Calculated properties

Ge(111) terminated with one F per outermost Ge atom, etch step F(g) → F (on the site's own Ge), with none of the surface's bonds parted (the first reaction of F• near the Ge-Ge back bond of (*Ge)2GeF2; once the site has reacted with 1 F2), A = 1.25 nm² per surface cell | r2SCAN+rVV10 (remark: an adsorbed atom starts beneath the surface; its electronic state is in doubt) | length of the Ge–F bond formed in the reaction, in the product geometry: 1.78 Å